Computed values

When ZrBr2I2 [No. 15] is calculated with DFT-LDA (remark: doubtful: it includes the strain energy of another functional's geometry), the formation energy is -1.5 eV atom⁻¹.

We ran HSE06 hybrid DFT on the (010) surface of SrFeN2 [P21/c] (15.3 Å film) and found that its work function is 2.4 eV.

When a 2D slab of cobalt phosphorus trisulfide [No. 12] (2 layers) is calculated with DFT-LDA, the work function is 5.1 eV.

When TaAlN2 [No. 156] is calculated with HSE06 hybrid DFT, the density of states N(E) averaged over approximately EF ± 0.2 eV is 0.390 states/eV per atom and the mean Fermi velocity ⟨vF⟩ is 3.505 10⁵ m/s.